First-principles data

crystal  case  method  remark  CBM depth below vacuum [eV]
CdCl2  sheet  HSE06 hybrid DFT  -  3.35
GeCrTe$_{3}$  nanosheet, biaxially strained in plane by +3.6%  HSE06 hybrid DFT  doubtful: the step to a band edge, which was taken from another method's bands, may not hold here  4.44
germanium monophosphide (GeP)  nanosheet, biaxially strained in plane by +2.25%  r2SCAN+D3(BJ)  -  4.04
ordered SnS$_{0.75}$Se$_{0.25}$  nanosheet  RPBE  doubtful  3.13
zirconium trisulphide (ZrS$_{3}$)  nanosheet  GGA-PBEsol  -  4.92
ScGe$_{2}$SbS$_{5}$  nanosheet, biaxially strained in plane by +2%  RPBE  doubtful  5.55
aluminium monoselenide (AlSe)  nanosheet, using the GaSe cell parameters  GGA-PBEsol  -  3.94
boron monophosphide (BP)  nanosheet  SCAN  -  4.16
Mo$_{3}$S$_{4}$Se$_{2}$  nanosheet  GGA-PBE  doubtful  4.42
BaPbSn2F8  sheet, +1.5% biaxial strain in its plane  HSE06 hybrid DFT  -  1.37
stannic selenide (SnSe$_{2}$)  nanosheet  HSE06 hybrid DFT  -  5.02
Mn$_{2}$AsPS$_{6}$  nanosheet  r2SCAN+rVV10  doubtful  4.57
bismuthyl iodide (BiOI)  nanosheet, +3% uniaxial strain along the shortest lattice vector, other dimensions fixed  GGA-PBE  -  5.04
Hf$_{2}$ZrS$_{6}$  nanosheet, biaxially strained in plane by -2%  rev-vdW-DF2  -  5.48
zirconium nitride bromide (ZrNBr)  nanosheet  HSE06 hybrid DFT  -  4.24
ordered Sn$_{0.5}$Ge$_{0.5}$O  nanosheet, +2.4% uniaxial strain along the shortest lattice vector, other dimensions fixed  WC  -  2.54
GaHO$_{2}$  nanosheet  PW91  -  3.04
MnP$_{2}$GeSe$_{6}$  nanosheet  DFT-LDA  -  4.53
manganese diiodide (MnI$_{2}$)  nanosheet  PBE+D2  not the ground state  4.24
PbBr2  sheet  GGA-PBE  -  4.27
HfZrN2Cl2  sheet  HSE06@PBE  -  3.87
Sn4N4Cl3Br  sheet, on the lattice of Ti4N4Cl3Br  GGA-PBEsol  doubtful  4.31
ZnGeSe2  sheet, on the lattice of CdGeSe2  GGA-PBEsol  doubtful  5.25
ordered W$_{0.5}$Mo$_{0.5}$Se$_{2}$  nanosheet, biaxially strained in plane by +0.8%  optB86b-vdW  -  4.05